Relaxed structures from a DFT study of Nb on Al's site in InAl7N8 (Cm)

They can include metastable forms and reference structures, such as a clean host or a free molecule. Learned potentials proposed many of the starting structures, and made any amorphous part.

A periodic cell (Al27In4N32Nb, charge -1, net moment 1 μB), relaxed in HSE06 with forces of up to 0.18 eV/Å left:
64
Lattice="-5.0701 6.3149 5.4776 5.0701 6.3149 -5.4776 -5.1002 6.3149 -5.4806" pbc="T T T"
Al -0.034 11.04 -8.195
Al -2.636 9.513 -7.357
N -0.737 9.473 -7.43
Al -2.538 12.62 -7.285
N -0.633 12.606 -7.273
Al -2.646 15.791 -7.288
N -3.31 9.692 -5.602
In -4.989 6.321 -5.484
N 1.935 6.314 -5.465
N 2.084 9.462 -5.482
In -5.071 12.628 -5.472
N -2.974 12.642 -5.45
In -0.058 9.433 -5.444
Al -0.03 12.628 -5.436
Al -5.107 15.793 -5.424
N -3.167 15.752 -5.433
N -0.61 7.7 -4.48
Al 2.533 7.889 -4.524
N -5.721 8.022 -4.462
N -5.795 10.96 -4.469
Al -2.522 11.034 -4.505
N -0.642 11.172 -4.465
Al -2.535 14.202 -4.519
N -5.748 14.318 -4.465
N -5.731 17.283 -4.466
Nb -2.791 8.04 -4.444
N 1.893 4.782 -2.751
N -3.187 4.728 -2.715
Al -0.021 4.757 -2.734
Al -5.171 7.898 -2.666
Al -0.026 7.873 -2.738
N 1.908 7.87 -2.702
Al -5.106 11.024 -2.738
N -3.201 11.054 -2.7
Al -0.011 11.07 -2.718
Al -5.098 14.227 -2.723
N -3.185 14.228 -2.716
N -3.305 7.907 -2.44
N -0.626 3.16 -1.851
N -0.723 6.312 -1.941
N -5.835 9.488 -1.943
Al -7.556 12.597 -1.875
N -5.642 12.624 -1.855
N -0.705 12.635 -1.941
Al -2.531 3.158 -1.836
Al -2.615 6.298 -1.767
Al -2.455 9.485 -1.846
N -0.532 9.477 -1.792
Al -2.6 12.636 -1.823
N -7.963 12.463 -0.102
Al -0.097 3.206 -0.012
In -5.02 9.452 -0.026
N -2.923 9.496 0.019
Al -5.112 12.586 0.011
N -3.156 6.302 0.064
Al -2.523 7.903 0.948
Al -7.582 11.004 0.94
Al -2.51 11.076 0.94
Al -2.563 4.718 0.955
N -5.723 7.788 1.006
N -5.707 11.11 1.004
N -3.179 4.733 2.742
Al -5.087 7.877 2.753
N -3.166 7.88 2.76

A periodic cell (Al27In4N32Nb, charge -2, net moment 2 μB), relaxed in HSE06:
64
Lattice="-5.0701 6.3149 5.4776 5.0701 6.3149 -5.4776 -5.1002 6.3149 -5.4806" pbc="T T T"
Al -0.035 11.07 -8.243
N -0.733 9.488 -7.478
Al -2.622 9.509 -7.357
Al -2.523 12.638 -7.279
N -0.613 12.62 -7.264
Al -2.625 15.794 -7.291
N -3.234 9.651 -5.563
In -0.079 9.464 -5.497
N 2.022 9.497 -5.507
In -5.084 12.623 -5.461
In -5.025 6.479 -5.425
Al -0.029 12.622 -5.425
N -2.983 12.657 -5.448
Al -5.122 15.845 -5.442
N -3.167 15.779 -5.437
Nb -2.796 7.83 -4.599
Al 2.344 7.89 -4.51
N -5.774 10.932 -4.493
Al -2.535 11.076 -4.524
N -0.666 11.164 -4.458
Al -2.528 14.215 -4.513
N -5.738 14.348 -4.506
N -5.769 17.319 -4.499
N -0.525 7.786 -4.421
N -6.017 8.098 -4.367
Al -5.086 11.01 -2.765
Al -5.075 14.25 -2.771
N -3.182 4.728 -2.723
Al 0.007 4.728 -2.668
N 1.913 4.789 -2.719
Al -5.172 7.906 -2.728
Al -0.027 7.873 -2.684
N -3.18 11.009 -2.728
Al -0.039 11.082 -2.699
N -3.173 14.246 -2.725
N 1.864 7.872 -2.628
N -3.254 7.91 -2.528
N -5.578 12.637 -1.995
N -0.73 6.297 -1.926
N -5.809 9.498 -1.922
Al -7.504 12.599 -1.927
N -0.768 12.612 -1.927
N -0.608 3.134 -1.797
Al -2.517 3.161 -1.822
Al -2.618 6.301 -1.782
Al -2.483 9.476 -1.81
N -0.576 9.483 -1.799
Al -2.653 12.626 -1.802
N -7.35 12.453 -0.127
Al -0.079 3.094 0.048
In -5.02 9.426 -0.006
N -2.933 9.49 0.023
Al -5.362 12.57 0.014
N -3.242 12.612 0.004
N -3.15 6.308 0.06
Al -2.55 4.701 0.945
Al -2.511 7.91 0.945
Al -2.553 11.107 0.931
N -5.72 7.767 1.033
Al -7.527 10.988 0.96
N -5.65 11.02 1.103
N -3.19 4.736 2.742
N -3.156 7.88 2.745
Al -5.091 7.845 2.807

A periodic cell (Al27In4N32Nb, charge -4, net moment 2 μB), relaxed in HSE06 with forces of up to 0.17 eV/Å left:
64
Lattice="-5.0701 6.3149 5.4776 5.0701 6.3149 -5.4776 -5.1002 6.3149 -5.4806" pbc="T T T"
Al -0.005 11.097 -8.268
N -0.692 9.536 -7.584
Al 2.499 9.486 -7.267
Al -2.495 12.623 -7.25
N -0.591 12.632 -7.277
Al -2.602 15.824 -7.256
Al -2.594 9.444 -7.23
N -3.461 9.813 -5.563
In -4.997 6.558 -5.461
In -0.315 9.354 -5.49
N 1.909 9.524 -5.509
In -5.058 12.567 -5.439
Al -0.022 12.621 -5.44
N -2.961 12.664 -5.418
N -3.145 15.801 -5.406
Al -5.097 15.855 -5.443
Nb -2.613 7.833 -4.743
Al 2.118 7.863 -4.498
N -5.878 10.948 -4.456
Al -2.543 11.035 -4.519
N -0.652 11.184 -4.465
Al -2.516 14.223 -4.51
N -5.706 14.333 -4.531
N -5.7 17.366 -4.54
N 0.004 7.625 -4.369
Al -5.187 7.928 -2.77
Al -5.098 11.027 -2.773
Al -5.064 14.268 -2.78
N -3.163 4.751 -2.723
N 1.956 4.774 -2.707
N -3.19 11.02 -2.729
Al -0.031 11.087 -2.711
N -3.165 14.245 -2.727
Al 0.048 4.704 -2.645
Al 0.039 7.844 -2.607
N -3.286 7.941 -2.545
N 1.92 7.885 -2.498
N -0.756 12.621 -1.961
N -5.564 12.651 -2.002
N -0.727 6.277 -1.899
N -5.796 9.521 -1.921
Al -2.476 9.467 -1.86
Al -7.501 12.674 -1.875
N -0.664 3.125 -1.802
Al -2.623 6.342 -1.81
N -0.557 9.481 -1.804
Al -2.625 12.614 -1.825
N -7.246 12.41 -0.082
N -3.175 12.513 -0.052
N -3.156 6.331 0.043
In -4.952 9.398 -0.031
N -2.87 9.483 0.005
Al -5.246 12.497 0.01
Al -0.183 3.116 0.067
Al -2.641 4.705 0.948
Al -2.483 7.908 0.933
Al -2.49 11.087 0.937
N -5.715 7.774 1.011
Al -7.467 10.973 1.006
N -1.021 1.751 1.092
N -5.592 10.957 1.118
N -3.17 7.897 2.697
N -3.195 4.769 2.786
Al -5.093 7.862 2.788

A periodic cell (Al27In4N32Nb, charge -3, net moment 3 μB), relaxed in HSE06 with forces of up to 0.11 eV/Å left:
64
Lattice="-5.0701 6.3149 5.4776 5.0701 6.3149 -5.4776 -5.1002 6.3149 -5.4806" pbc="T T T"
Al -0.026 11.077 -8.241
N -0.726 9.5 -7.485
Al -2.628 9.484 -7.298
Al -2.51 12.638 -7.268
N -0.603 12.626 -7.267
Al -2.62 15.815 -7.279
N -3.303 9.752 -5.561
In -0.117 9.432 -5.49
N 2.002 9.497 -5.494
In -4.988 6.491 -5.446
In -5.072 12.608 -5.449
Al -0.023 12.62 -5.431
N -2.972 12.676 -5.437
N -3.161 15.778 -5.425
Al -5.113 15.851 -5.445
Nb -2.674 7.761 -4.691
Al 2.331 7.884 -4.503
N -5.805 10.935 -4.48
Al -2.546 11.073 -4.516
N -0.665 11.159 -4.466
Al -2.52 14.222 -4.509
N -5.725 14.35 -4.513
N -5.745 17.33 -4.503
N -0.408 7.719 -4.418
N -6.015 8.082 -4.377
Al -5.089 11.021 -2.768
Al -5.067 14.263 -2.774
N -3.175 4.725 -2.71
N 1.938 4.79 -2.712
Al -5.151 7.923 -2.74
Al -0.008 7.863 -2.671
N -3.185 11.027 -2.721
Al -0.038 11.085 -2.705
N -3.165 14.257 -2.72
Al 0.035 4.716 -2.647
N 1.882 7.88 -2.605
N -3.276 7.941 -2.503
N -5.559 12.652 -2.014
N -0.72 6.291 -1.914
N -5.811 9.512 -1.924
Al -7.5 12.635 -1.913
N -0.773 12.613 -1.944
N -0.611 3.127 -1.784
Al -2.515 3.165 -1.801
Al -2.619 6.33 -1.808
Al -2.486 9.477 -1.836
N -0.567 9.483 -1.806
Al -2.647 12.629 -1.805
N -7.262 12.353 -0.147
N -3.148 6.313 0.05
In -4.987 9.407 -0.022
N -2.902 9.5 0.015
Al -5.313 12.521 0.007
N -3.215 12.594 -0.001
Al -0.065 3.103 0.066
Al -2.57 4.708 0.947
Al -2.5 7.916 0.931
Al -2.529 11.102 0.941
N -5.715 7.765 1.027
Al -7.492 10.964 0.989
N -5.607 10.976 1.126
N -3.196 4.753 2.747
N -3.162 7.892 2.708
Al -5.086 7.848 2.804

A periodic cell (Al27In4N32Nb, charge -1, net moment 3 μB), relaxed in HSE06 with forces of up to 0.17 eV/Å left:
64
Lattice="-5.0701 6.3149 5.4776 5.0701 6.3149 -5.4776 -5.1002 6.3149 -5.4806" pbc="T T T"
Al -0.024 11.054 -8.216
N -0.729 9.481 -7.465
Al -2.618 9.521 -7.361
Al -2.52 12.639 -7.294
N -0.605 12.617 -7.273
Al -2.624 15.779 -7.297
N -3.21 9.686 -5.57
In -0.065 9.467 -5.488
N 2.045 9.485 -5.499
In -5.079 12.617 -5.474
N -2.979 12.668 -5.463
In -5.049 6.411 -5.448
Al -0.024 12.629 -5.43
Al -5.109 15.804 -5.436
N -3.164 15.752 -5.442
Nb -2.799 7.905 -4.57
N -0.557 7.748 -4.46
Al 2.405 7.898 -4.514
N -5.766 10.94 -4.47
Al -2.531 11.109 -4.529
N -0.662 11.168 -4.455
Al -2.531 14.211 -4.515
N -5.742 14.32 -4.478
N -5.73 17.295 -4.486
N -5.935 8.048 -4.408
N -3.178 4.728 -2.721
Al -0.014 4.75 -2.716
N 1.902 4.789 -2.744
Al -5.136 7.909 -2.721
Al -0.029 7.868 -2.707
N 1.871 7.872 -2.666
Al -5.094 11.016 -2.737
N -3.174 11.024 -2.718
Al -0.014 11.068 -2.709
Al -5.092 14.228 -2.735
N -3.18 14.224 -2.716
N -3.227 7.922 -2.507
N -0.722 6.302 -1.938
N -5.807 9.486 -1.933
Al -7.554 12.581 -1.898
N -5.638 12.624 -1.857
N -0.708 12.623 -1.933
Al -2.514 3.157 -1.825
N -0.601 3.153 -1.823
Al -2.605 6.304 -1.776
Al -2.478 9.486 -1.779
N -0.571 9.477 -1.802
Al -2.598 12.628 -1.821
N -7.952 12.433 -0.118
Al -0.048 3.127 0.041
In -5.04 9.453 -0.006
N -2.942 9.491 0.045
Al -5.123 12.597 0.023
N -3.167 12.61 0.003
N -3.148 6.303 0.062
Al -2.543 4.705 0.945
Al -7.584 10.984 0.948
Al -2.512 11.082 0.946
N -5.719 7.782 1.025
Al -2.518 7.896 0.957
N -5.713 11.12 1.022
N -3.176 4.72 2.733
Al -5.081 7.87 2.781
N -3.155 7.876 2.767

A periodic cell (Al27In4N32Nb, charge +2), relaxed in DD-RSH-CAM:
64
Lattice="-5.0701 6.3149 5.4776 5.0701 6.3149 -5.4776 -5.1002 6.3149 -5.4806" pbc="T T T"
Al -0.038 11.036 -8.202
Al -2.613 9.488 -7.375
N -0.734 9.471 -7.434
Al -2.522 12.626 -7.299
N -0.6 12.626 -7.288
Al -2.624 15.791 -7.3
N 1.929 6.317 -5.451
N -3.179 9.511 -5.477
In 0.041 9.521 -5.516
N 2.126 9.465 -5.467
In -5.091 12.636 -5.477
N -2.987 12.64 -5.476
N -3.17 15.783 -5.451
Al -0.04 12.639 -5.431
Al -5.12 15.777 -5.426
N -0.685 7.796 -4.472
Nb -2.601 7.9 -4.522
Al 2.547 7.894 -4.515
N -5.709 7.998 -4.468
N -5.756 10.95 -4.467
Al -2.531 11.121 -4.502
N -0.665 11.152 -4.468
Al -2.547 14.207 -4.524
N -5.759 14.314 -4.465
N -5.756 17.247 -4.461
N -3.19 4.715 -2.708
Al -0.024 4.762 -2.727
N 1.89 4.764 -2.717
Al -5.175 7.907 -2.691
N -3.199 7.907 -2.665
Al 0.006 7.881 -2.668
N 1.902 7.878 -2.715
Al -5.107 11.025 -2.727
N -3.187 11.031 -2.714
Al -0.016 11.069 -2.727
Al -5.104 14.227 -2.731
N -3.193 14.226 -2.717
N -0.722 6.322 -1.957
N -5.807 9.476 -1.95
N -0.72 12.629 -1.974
Al -7.578 12.617 -1.892
Al -2.502 3.142 -1.833
N -0.585 3.162 -1.823
Al -2.596 6.26 -1.771
Al -2.484 9.529 -1.769
N -0.581 9.475 -1.81
N -5.671 12.627 -1.813
Al -2.613 12.642 -1.839
Al -0.104 3.181 0.019
N -3.156 6.308 0.043
In -5.081 9.47 0.002
N -2.975 9.476 0.024
N -8.073 12.601 -0.007
Al -5.07 12.589 0.006
In -0.076 12.598 -0.025
Al -2.53 4.735 0.965
N -5.742 7.788 1.013
Al -2.532 7.895 0.953
Al -7.612 10.988 0.979
Al -2.538 11.046 0.965
N -5.747 11.174 1.006
Al -5.092 7.878 2.748
N -3.175 4.747 2.764
N -3.173 7.875 2.769

A periodic cell (Al27In4N32Nb, charge +1, net moment 1 μB), relaxed in DD-RSH-CAM:
64
Lattice="-5.0701 6.3149 5.4776 5.0701 6.3149 -5.4776 -5.1002 6.3149 -5.4806" pbc="T T T"
Al -0.037 11.037 -8.196
N -0.737 9.474 -7.431
Al -2.625 9.502 -7.344
Al -2.524 12.631 -7.297
N -0.606 12.624 -7.285
Al -2.629 15.789 -7.303
N 1.942 6.317 -5.453
In 0.014 9.473 -5.495
N 2.123 9.466 -5.473
N -3.229 9.582 -5.498
In -5.092 12.636 -5.475
N -2.988 12.652 -5.474
N -3.171 15.77 -5.451
Al -0.041 12.628 -5.43
Al -5.119 15.777 -5.429
N -0.644 7.76 -4.467
Nb -2.669 7.871 -4.526
Al 2.561 7.897 -4.521
N -5.681 8.003 -4.468
N -5.768 10.956 -4.463
Al -2.541 11.106 -4.522
N -0.669 11.145 -4.472
Al -2.545 14.207 -4.522
N -5.76 14.316 -4.463
N -5.75 17.25 -4.459
N -3.189 4.729 -2.713
Al -0.028 4.763 -2.729
N 1.888 4.774 -2.721
Al -5.148 7.911 -2.677
Al -0.002 7.867 -2.699
N 1.909 7.878 -2.718
Al -5.102 11.026 -2.729
N -3.183 11.035 -2.714
Al -0.02 11.064 -2.732
Al -5.107 14.23 -2.726
N -3.192 14.23 -2.717
N -3.216 7.943 -2.582
N -0.718 12.628 -1.974
N -0.726 6.318 -1.95
N -5.814 9.481 -1.949
Al -7.571 12.605 -1.897
Al -2.507 3.153 -1.833
N -0.596 3.162 -1.833
Al -2.607 6.292 -1.771
Al -2.484 9.519 -1.764
N -0.574 9.472 -1.809
N -5.658 12.626 -1.822
Al -2.61 12.64 -1.838
N -8.053 12.533 -0.066
Al -0.079 3.199 0.01
In -5.072 9.466 -0.002
N -2.968 9.486 0.04
Al -5.073 12.601 0.02
In -0.039 12.596 -0.027
N -3.16 6.311 0.052
Al -2.538 4.731 0.957
N -5.738 7.784 1.011
Al -2.533 7.9 0.963
Al -7.61 10.989 0.962
Al -2.531 11.055 0.969
N -5.741 11.159 1.004
N -3.18 4.739 2.75
Al -5.091 7.879 2.75
N -3.172 7.88 2.775

A periodic cell (Al27In4N32Nb, net moment 2 μB), relaxed in DD-RSH-CAM:
64
Lattice="-5.0701 6.3149 5.4776 5.0701 6.3149 -5.4776 -5.1002 6.3149 -5.4806" pbc="T T T"
Al -0.033 11.037 -8.197
N -0.731 9.475 -7.435
Al -2.623 9.516 -7.349
Al -2.527 12.632 -7.297
N -0.617 12.614 -7.279
Al -2.636 15.787 -7.299
N -3.251 9.667 -5.555
Al -0.022 6.295 -5.452
N 1.949 6.313 -5.462
In -0.004 9.451 -5.478
N 2.122 9.466 -5.478
In -5.089 12.635 -5.476
N -2.987 12.668 -5.47
Al -0.036 12.623 -5.431
Al -5.118 15.779 -5.427
N -3.172 15.762 -5.446
N -0.612 7.744 -4.474
Nb -2.762 7.949 -4.504
Al 2.567 7.894 -4.528
N -5.662 8.006 -4.47
N -5.775 10.957 -4.464
Al -2.54 11.11 -4.534
N -0.667 11.149 -4.474
Al -2.541 14.213 -4.521
N -5.759 14.315 -4.463
N -5.75 17.253 -4.458
N -3.186 4.729 -2.712
Al -0.024 4.763 -2.734
N 1.89 4.784 -2.735
Al -5.142 7.907 -2.663
Al -0.011 7.867 -2.73
N 1.917 7.876 -2.718
Al -5.102 11.021 -2.732
N -3.18 11.024 -2.718
Al -0.024 11.062 -2.732
Al -5.107 14.226 -2.725
N -3.192 14.227 -2.718
N -3.252 7.925 -2.486
N -0.721 12.628 -1.975
N -0.72 6.315 -1.948
N -5.825 9.483 -1.948
Al -7.571 12.594 -1.871
Al -2.512 3.156 -1.836
N -0.604 3.161 -1.842
Al -2.605 6.3 -1.765
Al -2.484 9.492 -1.762
N -0.57 9.469 -1.805
N -5.651 12.62 -1.834
Al -2.607 12.633 -1.835
N -8.046 12.48 -0.085
Al -0.07 3.21 -0.002
In -5.061 9.464 -0.009
In 0.012 12.592 -0.032
N -3.158 6.301 0.066
N -2.96 9.489 0.051
Al -7.601 11.005 0.948
Al -2.543 4.723 0.96
N -5.731 7.783 1.009
Al -2.532 7.897 0.969
N -5.729 11.145 1.005
Al -2.524 11.065 0.961
N -3.186 4.731 2.744
Al -5.09 7.877 2.752
N -3.17 7.88 2.779

A periodic cell (Al27In4N32Nb, charge -2, net moment 2 μB), relaxed in DD-RSH-CAM with forces of up to 0.10 eV/Å left:
64
Lattice="-5.0701 6.3149 5.4776 5.0701 6.3149 -5.4776 -5.1002 6.3149 -5.4806" pbc="T T T"
Al -0.036 11.068 -8.242
N -0.732 9.486 -7.477
Al -2.622 9.511 -7.356
Al -2.524 12.638 -7.278
N -0.615 12.62 -7.264
Al -2.623 15.794 -7.292
N -3.231 9.651 -5.56
In -0.073 9.466 -5.497
N 2.027 9.498 -5.507
In -5.087 12.624 -5.462
In -5.042 6.476 -5.425
Al -0.031 12.622 -5.423
N -2.984 12.659 -5.448
Al -5.124 15.843 -5.441
N -3.166 15.778 -5.437
Nb -2.791 7.823 -4.602
Al 2.35 7.894 -4.509
N -5.774 10.932 -4.491
Al -2.537 11.081 -4.527
N -0.669 11.165 -4.459
Al -2.528 14.213 -4.513
N -5.739 14.349 -4.504
N -5.772 17.313 -4.495
N -0.517 7.786 -4.422
N -6.014 8.101 -4.366
Al -5.086 11.012 -2.766
Al -5.076 14.249 -2.772
N -3.182 4.729 -2.724
Al 0.006 4.73 -2.67
N 1.912 4.788 -2.717
Al -5.174 7.909 -2.726
Al -0.024 7.873 -2.687
N -3.18 11.007 -2.73
Al -0.041 11.082 -2.701
N -3.174 14.246 -2.726
N 1.865 7.873 -2.628
N -3.256 7.912 -2.528
N -5.579 12.637 -1.996
N -0.731 6.299 -1.929
N -5.809 9.5 -1.923
Al -7.501 12.596 -1.926
N -0.769 12.612 -1.934
N -0.608 3.135 -1.797
Al -2.516 3.161 -1.822
Al -2.618 6.303 -1.783
Al -2.487 9.474 -1.805
N -0.58 9.482 -1.8
Al -2.652 12.625 -1.804
N -7.347 12.449 -0.129
Al -0.079 3.097 0.049
In -5.023 9.427 -0.004
N -2.935 9.488 0.025
Al -5.365 12.571 0.018
N -3.232 12.611 0.005
N -3.149 6.307 0.06
Al -2.547 4.701 0.944
Al -2.51 7.911 0.946
Al -2.554 11.102 0.933
N -5.721 7.765 1.033
Al -7.523 10.987 0.958
N -5.651 11.023 1.104
N -3.19 4.735 2.741
N -3.154 7.881 2.746
Al -5.091 7.845 2.805

A periodic cell (Al27In4N32Nb, charge -3, net moment 3 μB), relaxed in DD-RSH-CAM with forces of up to 0.12 eV/Å left:
64
Lattice="-5.0701 6.3149 5.4776 5.0701 6.3149 -5.4776 -5.1002 6.3149 -5.4806" pbc="T T T"
Al -0.027 11.073 -8.239
N -0.726 9.497 -7.482
Al -2.629 9.49 -7.299
Al -2.512 12.64 -7.267
N -0.607 12.624 -7.265
Al -2.619 15.814 -7.279
N -3.297 9.756 -5.561
In -0.105 9.436 -5.49
N 2.012 9.497 -5.496
In -5.075 12.61 -5.451
In -5.008 6.484 -5.447
Al -0.024 12.619 -5.428
N -2.973 12.679 -5.437
Al -5.115 15.848 -5.443
N -3.16 15.776 -5.425
Nb -2.678 7.747 -4.693
Al 2.343 7.888 -4.502
N -5.801 10.935 -4.479
Al -2.549 11.078 -4.52
N -0.668 11.159 -4.467
Al -2.519 14.22 -4.509
N -5.727 14.351 -4.511
N -5.749 17.321 -4.496
N -0.405 7.723 -4.421
N -6.006 8.086 -4.374
Al -5.089 11.021 -2.768
Al -5.068 14.263 -2.775
N -3.174 4.725 -2.711
Al 0.032 4.719 -2.651
N 1.935 4.792 -2.711
Al -5.153 7.926 -2.732
Al -0.006 7.863 -2.677
N -3.184 11.026 -2.723
Al -0.039 11.084 -2.708
N -3.166 14.258 -2.721
N 1.882 7.881 -2.608
N -3.281 7.944 -2.492
N -0.775 12.612 -1.952
N -5.558 12.652 -2.018
N -0.721 6.294 -1.918
N -5.812 9.515 -1.923
Al -7.495 12.628 -1.915
N -0.609 3.128 -1.786
Al -2.512 3.165 -1.803
Al -2.62 6.332 -1.807
Al -2.49 9.476 -1.828
N -0.571 9.482 -1.806
Al -2.647 12.627 -1.808
N -7.258 12.346 -0.154
In -4.992 9.41 -0.018
N -2.906 9.499 0.02
Al -5.317 12.526 0.01
N -3.205 12.594 -0.001
Al -0.06 3.108 0.065
N -3.147 6.312 0.052
Al -2.564 4.707 0.947
Al -2.5 7.918 0.935
Al -2.532 11.099 0.943
N -5.716 7.763 1.028
Al -7.49 10.966 0.985
N -5.61 10.981 1.126
N -3.197 4.748 2.743
N -3.159 7.892 2.713
Al -5.085 7.847 2.802

A periodic cell (Al27In4N32Nb, charge -4, net moment 2 μB), relaxed in DD-RSH-CAM with forces of up to 0.18 eV/Å left:
64
Lattice="-5.0701 6.3149 5.4776 5.0701 6.3149 -5.4776 -5.1002 6.3149 -5.4806" pbc="T T T"
Al -0.006 11.093 -8.266
N -0.69 9.534 -7.579
Al 2.503 9.487 -7.269
N -0.594 12.63 -7.275
Al -2.602 15.822 -7.256
Al -2.594 9.447 -7.23
Al -2.497 12.625 -7.248
N -3.459 9.822 -5.565
In -5.017 6.55 -5.463
In -0.3 9.355 -5.49
N 1.92 9.523 -5.511
In -5.062 12.569 -5.44
Al -0.024 12.618 -5.436
N -2.963 12.669 -5.418
N -3.144 15.802 -5.406
Al -5.099 15.853 -5.442
Nb -2.618 7.823 -4.747
Al 2.128 7.865 -4.497
N -5.874 10.946 -4.455
Al -2.548 11.042 -4.522
N -0.657 11.181 -4.466
Al -2.515 14.222 -4.509
N -5.709 14.334 -4.529
N -5.705 17.358 -4.534
N 0.013 7.627 -4.371
N -6.113 8.07 -4.385
Al -5.189 7.93 -2.762
Al -5.099 11.026 -2.773
Al -5.065 14.268 -2.781
N -3.163 4.751 -2.725
N 1.953 4.776 -2.707
N -3.19 11.018 -2.731
Al -0.034 11.085 -2.714
N -3.167 14.246 -2.727
Al 0.046 4.707 -2.649
Al 0.043 7.843 -2.613
N -3.29 7.943 -2.536
N 1.92 7.885 -2.499
N -0.76 12.619 -1.968
N -5.561 12.65 -2.006
N -0.727 6.281 -1.903
N -5.798 9.522 -1.92
Al -2.48 9.466 -1.853
Al -7.495 12.668 -1.878
N -0.662 3.126 -1.803
Al -2.624 6.343 -1.81
N -0.561 9.48 -1.805
Al -2.626 12.612 -1.828
N -7.241 12.408 -0.088
N -3.169 12.513 -0.052
N -3.156 6.329 0.045
In -4.958 9.4 -0.026
N -2.875 9.482 0.009
Al -5.247 12.501 0.014
Al -0.176 3.12 0.067
Al -2.633 4.703 0.947
Al -2.484 7.909 0.936
Al -2.492 11.084 0.938
N -5.715 7.772 1.013
Al -7.465 10.977 1.003
N -5.594 10.963 1.119
N -3.168 7.896 2.7
N -3.196 4.765 2.782
Al -5.093 7.86 2.787

A periodic cell (Al27In4N32Nb, charge -2), relaxed in DD-RSH-CAM:
64
Lattice="-5.0701 6.3149 5.4776 5.0701 6.3149 -5.4776 -5.1002 6.3149 -5.4806" pbc="T T T"
Al -0.031 11.065 -8.25
N -0.727 9.483 -7.469
Al -2.616 9.499 -7.332
Al -2.526 12.633 -7.286
N -0.617 12.615 -7.268
Al -2.632 15.795 -7.297
N 1.863 6.309 -5.461
In -5.067 6.384 -5.468
In -0.067 9.429 -5.49
N 2.049 9.475 -5.494
N -3.23 9.644 -5.527
In -5.086 12.619 -5.465
N -2.982 12.659 -5.456
Al -0.031 12.612 -5.427
N -3.174 15.772 -5.44
Nb -2.924 7.706 -4.642
Al 2.449 7.887 -4.521
N -5.781 10.93 -4.497
Al -2.536 11.081 -4.53
N -0.664 11.147 -4.476
Al -2.527 14.209 -4.513
N -5.745 14.333 -4.505
N -5.804 17.263 -4.485
N -0.622 7.784 -4.422
N -5.881 8.096 -4.385
Al -5.092 11.004 -2.772
Al -5.083 14.247 -2.771
N -3.176 4.717 -2.712
Al 0.004 4.726 -2.677
N 1.907 4.777 -2.707
Al -5.152 7.893 -2.702
Al -0.032 7.861 -2.712
N 1.879 7.873 -2.668
N -3.187 11.007 -2.732
Al -0.047 11.072 -2.719
N -3.181 14.243 -2.729
N -3.245 7.934 -2.546
N -5.581 12.631 -1.993
N -0.794 12.595 -1.97
N -0.724 6.295 -1.933
N -5.82 9.491 -1.93
Al -7.511 12.598 -1.94
N -0.607 3.132 -1.809
Al -2.514 3.15 -1.82
Al -2.612 6.31 -1.8
Al -2.488 9.483 -1.803
N -0.577 9.474 -1.808
Al -2.666 12.621 -1.811
N -7.351 12.419 -0.148
Al -0.053 3.124 0.015
N -3.151 6.304 0.047
In -5.037 9.421 -0.009
N -2.95 9.482 0.018
Al -0.033 9.507 0.036
Al -5.398 12.583 0.021
Al -2.551 4.7 0.937
Al -2.515 7.908 0.939
Al -2.569 11.087 0.94
N -5.72 7.758 1.032
Al -7.539 10.979 0.966
N -5.655 11.024 1.097
N -3.196 4.736 2.733
N -3.151 7.882 2.736
Al -5.085 7.833 2.81

A periodic cell (Al27In4N32Nb, charge -3, net moment 1 μB), relaxed in DD-RSH-CAM with forces of up to 0.21 eV/Å left:
64
Lattice="-5.0701 6.3149 5.4776 5.0701 6.3149 -5.4776 -5.1002 6.3149 -5.4806" pbc="T T T"
Al -0.005 11.089 -8.267
N -0.709 9.491 -7.516
Al -2.593 9.529 -7.359
N -0.593 12.617 -7.26
Al -2.503 12.65 -7.281
Al -2.598 15.78 -7.3
N -3.114 9.721 -5.574
In -0.126 9.49 -5.514
N 1.98 9.505 -5.516
In -5.061 12.585 -5.462
In -5.07 6.499 -5.382
Al -5.087 9.317 -5.411
N -2.959 12.686 -5.445
Al -5.106 15.834 -5.442
N -3.148 15.784 -5.431
Nb -2.893 7.802 -4.6
Al 2.262 7.886 -4.512
N -5.743 10.887 -4.503
Al -2.502 11.117 -4.525
Al -2.502 14.227 -4.506
N -5.713 14.326 -4.518
N -5.777 17.287 -4.505
N -0.494 7.802 -4.428
N -6.122 8.09 -4.357
N -0.639 11.191 -4.442
Al -5.098 7.877 -2.808
Al -5.071 10.991 -2.776
Al -5.061 14.242 -2.778
N -3.155 4.722 -2.714
Al 0.013 4.721 -2.672
N 1.92 4.801 -2.726
Al -0.044 7.873 -2.676
N -3.162 11.013 -2.727
Al -0.014 11.086 -2.694
N -3.158 14.241 -2.722
N 1.836 7.871 -2.604
N -3.19 7.935 -2.463
N -5.58 12.626 -2.002
N -0.713 6.286 -1.923
N -5.784 9.475 -1.94
Al -7.497 12.6 -1.934
N -0.752 12.603 -1.926
N -0.589 3.133 -1.789
Al -2.499 3.157 -1.802
Al -2.595 6.309 -1.778
Al -2.469 9.49 -1.776
N -0.567 9.497 -1.793
Al -2.636 12.623 -1.801
N -7.396 12.454 -0.141
In -5.018 9.427 -0.016
N -2.93 9.493 0.045
Al -5.385 12.581 0.013
N -3.259 12.593 -0.009
Al -5.069 6.319 0.055
N -3.12 6.298 0.071
Al -2.522 4.671 0.938
Al -2.489 7.907 0.942
Al -2.549 11.105 0.935
N -5.695 7.772 1.046
Al -7.531 11.005 0.964
N -5.656 11.029 1.096
N -3.166 4.727 2.738
N -3.13 7.888 2.737
Al -5.063 7.845 2.834
